Simulation summary

- Na3TcO2N2 (C2): r2SCAN+rVV10 volume per atom 15.7 Å^3/atom
- TcRe2B4C (P-6m2, hexagonal): DFT (r2SCAN) ΔHf -0.34 eV atom⁻¹
- Tl2BiSbS4 (Pm): DFT (r2SCAN) magnetic moment 0.00 μB/atom
- Cd5Li6 (Ibam, orthorhombic): DFT (PBEsol) ΔHf -0.18 eV atom⁻¹
- In2CdI8 (P-3, trigonal): rev-vdW-DF2 magnetic moment 0.00 μB/atom
- Hg2P3Cl (C2/c): hybrid DFT (HSE06) theoretical Eg 1.71 eV
- ZnFe4B4 (Pmmn, orthorhombic): DFT (PBEsol) mean linear thermal expansion coefficient at 300 K (full QHA, PBEsol) 10.2 ppm/°C, fraction of the positive expansion contribution compensated by NTE modes (mode Grüneisen parameter γi < 0) at 300 K, calculated with PBEsol 0.0 %
- Na2AgTaO4 (P2/c), temperature: 300: Boltzmann equation in PET-MAD, on a structure that the potential relaxed and DFT didn't off-diagonal fraction κOD/κL at 300 K (phonon Boltzmann transport, MLFF) 17 %, four-phonon scattering fraction for heat-carrying phonons at 300 K (BTE, MLIP) 10 %, cutoff MFP giving half of the total lattice thermal conductivity at 300 K by the BTE with a machine-learned force field 7.2 nm
- Ti2O3(C2O4) (C2/m): r2SCAN+D4 crystal density 1.97 g/cm3, decomposition energy (negative if stable) 176 meV/atom
- In4PtW (F222, orthorhombic): r2SCAN+rVV10 magnetic moment 0.00 μB/atom
- Cd2NaRbSb2 (P-3m1, trigonal): r2SCAN+rVV10 magnetic moment 0.00 μB/atom
- Nb6Cu5Ga2 (P212121): DFT (r2SCAN) magnetic moment 0.00 μB/atom